DFT results

Compound  Space group  Case  Method  Remark  Result
rhombohedral GeBiSbS4  R3m, no. 160  neutral Ge antisite on the Bi site (Ge_{Bi}), supercell size: 28 atoms, reference: pure elements  rVV10  -  formation enthalpy 0.17 eV
monoclinic strontium zinc tungstate (Sr2ZnWO6)  P21/c, no. 14  (010) surface, d_slab = 11.2 Å  PBEsol  -  IP 6.08 eV
PtNi3Al4  R3  Ga substituting for Al (next to 6 Al, 6 Ni and 1 Pt), 12.5% Ga  PBEsol  doubtful  DOS near EF (about ±0.4 eV) 0.264 states/eV per atom
trigonal GaInAsSb  P3m1, no. 156  (11-20) surface, d_slab = 6.5 Å  PBEsol  -  electron affinity (EA) 4.40 eV